DFT results

Task: estimate the DFT (r2SCAN) result for Nb-doped Σ9 (114)[1-10] symmetric tilt grain boundary in bcc Mo (one solute atom per 0.84 nm²) (remark: this method missed its lab check).
Answer: segregation energy from a substitutional site in bulk Mo (negative if bound) (most stable site) -0.55 eV